Calculated properties

compound & symmetry & case & method & remark & result \\
\hline
quartz (SiO$_{2}$) & P3$_{2}$21 & Mg$_{Si}$–Al$_{Si}$ center, most stable configuration of each charge state & HSE & the pair may not be bound; its two charges lie on unlike sites or axes; not checked against measurements & charge-state transition level (-1/-2) referenced to the VBM 3.40 eV \\
polar Pca2₁ phase of HfO$_{2}$ with 6.25 cat.% Er and compensating vacancies on 1.56% of O sites & - & (111) film, 0% biaxial strain, one Hf$_{30}$Er$_{2}$O$_{63}$ SQS, lowest-barrier unconstrained switching path found, 32 f.u. & LDA & not checked against measurements & polarization switching barrier 51.0 meV per formula unit \\
the reaction Mo(C6H6)2* → Mo(C6H6)* + C6H6* on Mo(321) precovered with 10.8 NH per nm² & - & 1.67 nm² cell & rev-vdW-DF2 & this method missed its lab check on clean surfaces' barriers; an adsorbed state may be short-lived; it may split as it lands; a lower path may have been missed & forward barrier E$_{a}$,fwd, referenced to the adsorbed reactant 1.11 eV \\
hydrogen interstitial (H_i) in amorphous In-Ti oxide with In:Ti = 5:1 & - & 155-atom cell, configuration 1 & DD-PBE0 + transition-state theory with r2SCAN prefactors & a learned potential made the glass; the activation energy is too high, to judge by measurements on In-Ga-Zn oxides; the highest saddle's energy is only estimated & Arrhenius activation energy of the defect diffusivity (q = +1, 100–400 °C) 1.33 eV; common logarithm of the pre-exponential diffusion constant D₀ in cm² s⁻¹, charge state +1, 100 to 400 °C -0.9 \\
Ti$_{3}$SiC$_{2}$ & P6$_{3}$/mmc & tantalum diffusion by exchange with a vacancy, initial configuration Ta on Si site plus V(Si), ground-state pair has Ta shifted to the Ti site & r²SCAN & not checked against measurements; activation energies built on it missed their lab check & migration energy in the (001) plane 1.23 eV; energy of the highest solute–vacancy exchange transition state above the lowest-energy solute–vacancy pair 1.23 eV \\
bare amorphous Al$_{2}$O$_{3}$ substrate & - & Cl atom (bonded to Ti, and to Al of the surface; one of 2 alike) of intact adsorbed TiCl4, coverage 0.90 × 10¹⁴ cm⁻² & r2SCAN+rVV10 & one small patch, and a learned potential made the glass; at best metastable, as a reacted form is lower & r(Cl-Ti) 2.52 angstrom; bond length between adsorbate Cl and surface Al 2.22 angstrom; vertical distance above the highest heavy atom of the adsorbate-free surface 1.6 angstrom \\
monoclinic HfO2 & P21/c & Be on Hf's site, charge -1, spin 1/2, about C1 symmetry, nucleus: O with 3 Hf at 2.09 to 2.18 Å and 1 O at 2.19 Å, 2.19 Å from the atom with the most spin & PBEsol on HSE06 geometries & this charge is never the stable one & ¹⁷O A$_{iso}$ -38.6 MHz; ¹⁷O anisotropic HFCC A$_{aniso}$ (A∥ = A$_{iso}$ + 2A_aniso) -47.6 MHz; ¹⁷O NQCC -5.11 MHz; spin-up minus spin-down electron count in the atom's Voronoi cell 0.309 electrons \\
amorphous GeSe2 & - & one N2 molecule, at one cell's bottleneck, centred 2.51 Å from the nearest atom of the undisturbed glass, closest contact N to Se 2.97 Å, at the transition state & r2SCAN+rVV10 & a learned potential made the glass & largest harmonic wavenumber of the guest species with the host immobilized 2460 cm⁻¹; 2nd highest harmonic vibrational wavenumber of the guest in the rigid glass 200 cm⁻¹; 3rd highest harmonic eigenfrequency of the guest with the glass immobilised 150 cm⁻¹; 4th highest harmonic frequency of the guest (host atoms fixed) 120 cm⁻¹; 5th highest harmonic frequency of the guest (host atoms fixed) 110 cm⁻¹ \\
aqueous [NiF4(H2O)2]⁻ & - & octahedral, doublet & ωB97M-V/SMD//B3LYP-D4 with no outer waters & - & E$_{HOMO}$ -10.985 eV; E(LUMO) (may correspond to a diffuse state) -1.691 eV; solvation energy from a continuum solvent model -337.0 kJ mol⁻¹; μ (center-of-mass origin) 4.39 D \\
a single Pd adatom on bare AlN(10-10) & - & - & r2SCAN+rVV10 & this method missed its lab check on metal adatoms & ΔE$_{ads}$ from the free atom (negative = exothermic) -3.053 eV \\
atomic Cl adsorbed on Al/Co-terminated CoAl(110) precovered with 13.2 Al per nm² & - & 0.91 nm² cell & rev-vdW-DF2 & this method missed its lab check on clean surfaces; the surface itself rearranges & binding energy to the surface (negative if bound) -4.10 eV; ΔE$_{ads}$ relative to the clean surface (positive = weaker adsorption) -0.28 eV \\
monoclinic Ga$_{2}$O$_{3}$ & - & point defect Cd$_{Ga}$, most stable configuration of each charge state & HSE & the supercell may bias an open shell's anisotropy; it may have changed its form; not checked against measurements & strain-induced shift in formation energy under +2% in-plane biaxial strain on (001), q = +1, E$_{F}$ = E$_{VBM}$ -194 meV \\
bare GaAs (110) substrate & - & F atom (in F3S, which has no bond to the surface; bonded to S; F-S 1.57 Å; one of 2 alike) of reacted SF6 (split into F3S (with no bond to the surface) and 3 × F (on Ga)), coverage 0.74 × 10¹⁴ cm⁻² & PBEsol ΔSCF on r2SCAN+rVV10 geometries & its lab check passed, but had no case like this; other products may be lower; less sure, as electrons probably drifted into a level that the hole pulls down & F 1s core-level binding energy (CLBE, from the surface's pre-adsorption vacuum level, aligned to one measured peak) 692.89 eV \\
rearranged form of amorphous Si3N4 with NH2 and NH & - & recoil ejection of N from the surface, kick along the outward normal to the N atom, which has 3 N-Si bonds to the surface and lies 2.80 Å below the highest atom, 1.16 nm² cell at 0 K & HSE06 on r2SCAN geometries & not checked against measurements; a learned potential made the glass & single-point removal energy of neutral N with no geometry optimization 9.78 eV \\
N dangling bond (backed by two Si) near the interface of nitrided SiO$_{2}$ on Si$_{0.75}$Ge$_{0.25}$(110) strained to Si & - & 0.3 Å into the amorphous SiO2 from interface 2, total charge 0, reaction: N-H + H′2 → N-H′ + HH′ & HSE & one path at one site in one model; this method missed its lab check & initial-state energy relative to the isolated neutral passivated site and gas-phase H$_{2}$ 0.37 eV; transition-state energy relative to the isolated neutral passivated site and gas-phase H$_{2}$ 3.55 eV; final-state energy relative to the isolated neutral passivated site and gas-phase H$_{2}$ 0.37 eV \\
Ga$_{3}$AlP$_{4}$ & P-43m & point defect Pt$_{i}$, ordered alloy, at the chemical-potential limit that minimizes the defect formation energy, μ_Pt = -1.29 eV referenced to the element & r2SCAN with HSE06 band edges & a lower state may be missing; the defect may not keep this charge in a larger cell; not checked against measurements & formation energy (charge -1, Fermi level at VBM) 5.76 eV \\
SiO$_{2}$ on (11-20)-oriented SiC (4H polytype) & - & Si atom (bonded to 2 O at 1.56 to 1.65 Å, 1 H at 1.81 Å and 1 C at 1.82 Å; 2.2 Å from the defect's centre; 0.8 Å into the amorphous SiO2 from the interface) at an O vacancy (charge +2; 0.6 Å into the amorphous SiO2 from the interface) in a stack & r2SCAN ΔSCF on HSE06 geometries & atoms' shifts narrowly missed their lab check; one small model of the interface; a final state kept from drawing electrons into an empty level; the frozen core made Si's shifts 12% too large in test molecules & change in the same atom's Si 2p binding energy on introducing the defect 1.57 eV \\
molecular O$_{2}$ at an interstitial site in a-In-Ga-O (In:Ga atomic ratio 1:5) & - & next to a void, where at charge 0 it settles as triplet-state O$_{2}$, both O atoms lacking metal bonds, Fermi level at the bottom of the conduction band, O$_{2}$ gas as the reference state & HSE06 (relaxed in HSE06) & a learned potential made the glass; not checked against measurements, and a related check on crystals missed; without dispersion; one site in one model & E$_{f}$ (q = 0) 0.69 eV; E$_{f}$ (q = -1) 0.17 eV; E$_{f}$ (q = -2) -0.81 eV \\
3C-SiC(001)-2x1, H-covered except at the site & - & reaction Br* + H* → HBr(g) (recombinative desorption) at the two atoms of one dimer (Si-Br and Si-H), 1.52 nm² simulation cell & rev-vdW-DF2//r2SCAN+rVV10 & r2SCAN+rVV10 missed its lab check on barriers; no saddle was found & activation energy 3.62 eV \\
diffusion of the pair of substitutional As and a vacancy on Si sites along the (110) twin boundary in MnP-type NiSi & - & - & r²SCAN & not checked against measurements & E$_{m}$ along [001] 2.01 eV; E$_{m}$ along [1-10] 2.01 eV; lowest activation energy for migration along the boundary minus that in the bulk 0.52 eV; migration barrier in the easiest direction minus the bulk's, plus the segregation energy -0.24 eV \\
monoclinic ZrO$_{2}$ & - & Ta$_{Zr}$–Cl$_{O}$ center, charge +1, spin 1/2, on the O site with 3 Zr at a mean 2.09 Å, about C1 symmetry, nucleus: Zr with 7 O at 2.04 to 2.25 Å, 3.34 Å from the atom with the most spin & r2SCAN on HSE06 geometries & not checked against measurements & C$_{Q}$(⁹¹Zr) -27.1 MHz \\
O vacancy near the interface of SiO$_{2}$ on polar GaN surfaces & - & 1.1 Å into the amorphous SiO2 from interface 2, the N face, (000-1), of GaN against SiO2, total charge 0, reaction: Si-Si + H2O → Si-OH + H-Si & r²SCAN & one path at one site in one model; an end point may not be fully relaxed; the path dips below its end; not checked against measurements & ΔE$_{FS}$ vs. neutral site + H$_{2}$O(g) 0.06 eV \\
Si3N4 on the polar faces of GaN & - & Ga atom (bonded to 4 N at 1.84 to 2.03 Å; 1.8 Å from the defect's centre; 1.3 Å into the GaN from the interface at the N face (000-1) of GaN) at an N dangling bond (backed by three Ga) (charge -1; 0.8 Å into the GaN from the interface at the N face (000-1) of GaN) in a stack & r2SCAN ΔSCF on HSE06 geometries & atoms' shifts narrowly missed their lab check; one small model of the interface & ΔE$_{B}$(Ga 2p) with respect to the mean E$_{B}$ inside the GaN without the defect -0.42 eV \\
Y atom dissolved interstitially in amorphous Ta$_{75}$Si$_{25}$ & - & relaxation started from the biggest holes in the network, averaged over sites & r²SCAN & a learned potential made the glass & electrons lost by Y at the lowest-barrier hop's transition state (Bader analysis) 1.15 e; Y Bader volume in the transition state for the lowest-barrier migration hop 14.7 Å³; local magnetic moment of Y at the transition state of the lowest-barrier jump 0 Bohr magnetons; d$_{min}$(Y–X), X = any atom, at the lowest-energy-barrier saddle point 2.62 angstrom \\